First-principles data

Q: What does HSE06 give for Ge_{In} (11-fold site) in PdIn2 in C2/m (sublattice concentration 1/24)?
A: The energy of substitution is 0.51 eV.

Task: estimate the SevenNet-0 (machine-learned potential) result for S_{O} (site 2 of 3) in Ru2O5 in C2/c (sublattice concentration 1/20).
Answer: energy of substitution 1.39 eV

Task: estimate the HSE06 result for Ir substituting for Zn in spinel ZnGa2O4 in Fd-3m (1 in 4) (remark: doubtful: it includes the strain energy of another functional's geometry).
Answer: energy of substitution 5.62 eV

Q: What does PET-OMAD-S (machine-learned potential) give for vanadium incorporated on the titanium sublattice (next to 8 Al and 4 Ti) in Ti3InAl2 in P4/mmm (sublattice concentration 1/12)?
A: The energy of substitution is 0.60 eV.

Q: What does GAM give for Ta_{Zr} (site 2 of 3) in Zr2S3 in P-31c (sublattice concentration 1/16) (remark: doubtful: it includes the strain energy of another functional's geometry)?
A: The energy of substitution is 2.14 eV.

Q: What does HSE06 give for Ga substituting for Mn in La3MnAlS7 in P63 (1 in 4) (remark: not the ground state; doubtful: it includes the strain energy of another functional's geometry)?
A: The energy of substitution is 2.86 eV.

Task: estimate the HSE06 result for Cs_{K} in KLa2TaO6 in R3 (sublattice concentration 1/4).
Answer: energy of substitution 0.76 eV

Task: estimate the PET-MAD-S 1.6+D3(BJ) (machine-learned potential) result for Bi_{Hf} in HfAt4 in P-1 (sublattice concentration 1/6).
Answer: energy of substitution 2.35 eV

Q: What does r2SCAN+rVV10 give for Cu substituting for Mg in MgGa2Se2Te2 in P1 (1 in 5) (remark: doubtful: it includes the strain energy of another functional's geometry)?
A: The energy of substitution is 2.57 eV.

Q: What does MS-B86bl give for Se_{As} (4-fold site) in KCd2Zn2As3 in R-3m (sublattice concentration 1/12) (remark: doubtful: it includes the strain energy of another functional's geometry)?
A: The energy of substitution is -0.22 eV.

Q: What does r2SCAN give for I substituting for Te (site 3 of 4) in TaMo3S4Te4 in Pm (1 in 8) (remark: doubtful: it includes the strain energy of another functional's geometry)?
A: The energy of substitution is -0.24 eV.

Task: estimate the BEEF-vdW result for Mo_{Mn} in TiW2Mn in F-43m (sublattice concentration 1/8) (remark: doubtful: it includes the strain energy of another functional's geometry).
Answer: energy of substitution 0.06 eV

Q: What does MACE-MPA-0+D3(BJ) (machine-learned potential) give for Zr substituting for Sn in chalcopyrite ZnSnAs2 in I-42d (1 in 8)?
A: The energy of substitution is 0.11 eV.

Task: estimate the PBEsol result for Cd substituting for Ca in CaMgNi2In4 in Amm2 (1 in 4).
Answer: energy of substitution 1.50 eV

Task: estimate the PBEsol result for Co_{Ir} (next to 6 Al, 4 Ir, 2 Ru and 2 Ti) in Ti2Ru3Ir3Al4 in Imm2 (sublattice concentration 1/6).
Answer: energy of substitution 0.91 eV

Q: What does WC give for Ca_{La} (11-fold site) in La5Ni5Cu2 in C2/m (sublattice concentration 1/15) (remark: doubtful: it includes the strain energy of another functional's geometry)?
A: The energy of substitution is 0.46 eV.

Task: estimate the PET-OMat-S+D3(BJ) (machine-learned potential) result for Te_{S} (site 2 of 4) in HfTiS2Se2 in P3m1 (sublattice concentration 1/12).
Answer: energy of substitution 1.50 eV

Task: estimate the r2SCAN+rVV10 result for Ni_{Ga} (site 1 of 3) in Ga7Te10 in R32 (sublattice concentration 1/14).
Answer: energy of substitution 1.89 eV

Q: What does PBEsol give for O_{N} in Mo3Zn2N in P4132 (sublattice concentration 1/4) (remark: doubtful)?
A: The energy of substitution is -0.25 eV.

Task: estimate the r2SCAN+SOC result for Ga_{Au} (7-fold site) in Au4Sn2Sb in P21/m (sublattice concentration 1/16) (remark: doubtful: it includes the strain energy of another functional's geometry).
Answer: energy of substitution 0.35 eV

Q: What does PBEsol give for Cd_{Ga} (site 2 of 2) in InGa4Te7 in Pmn21 (sublattice concentration 1/8)?
A: The energy of substitution is 0.20 eV.

Task: estimate the MS1 result for Pb_{Cu} in stannite Cu2HgSiTe4 in I-42m (sublattice concentration 1/10) (remark: doubtful: it includes the strain energy of another functional's geometry).
Answer: energy of substitution 1.38 eV

Q: What does r2SCAN give for Cd substituting for Bi (site 2 of 2) in LaScBi2O6 in R3 (1 in 6)?
A: The energy of substitution is 1.01 eV.

Q: What does HSE06 give for Se_{S} (site 2 of 3) in Ag2CdGeS4 in Pmn21 (sublattice concentration 1/16)?
A: The energy of substitution is 0.17 eV.

Q: What does HSE06 give for Ti substituting for La in orthorhombic LaGaO3 in Pnma (1 in 8) (remark: doubtful: it includes the strain energy of another functional's geometry)?
A: The energy of substitution is 3.43 eV.

Task: estimate the HSE06 result for Te_{P} in W3P in C2 (sublattice concentration 1/8).
Answer: energy of substitution 4.73 eV

Task: estimate the PBEsol result for S_{Sb} (site 2 of 4) in GaAl7As4Sb4 in R3m (sublattice concentration 1/12).
Answer: energy of substitution -0.22 eV

Q: What does r2SCAN give for Bi substituting for Sn (site 5 of 5) in Sn5Ge3Si4 in Pm (1 in 10)?
A: The energy of substitution is 0.78 eV.

Q: What does HSE06 give for Ru_{Si} in tantalum disilicide (TaSi2) in P3212 (sublattice concentration 1/18)?
A: The energy of substitution is 1.68 eV.

Task: estimate the r2SCAN+D3(BJ) result for S_{Se} (site 1 of 8) in a sheet of Hf3Ti2Se8Te2 (sublattice concentration 1/16).
Answer: energy of substitution -0.43 eV

Task: estimate the r2SCAN result for Sb_{Ir} in Ba2Ir3O9 in I23 (sublattice concentration 1/6) (remark: doubtful).
Answer: energy of substitution -2.50 eV

Q: What does optB88-vdW give for Si_{Ge} (4-fold site) in Ca2Ir4CuGe3 in C222 (sublattice concentration 1/9) (remark: doubtful: it includes the strain energy of another functional's geometry)?
A: The energy of substitution is -0.62 eV.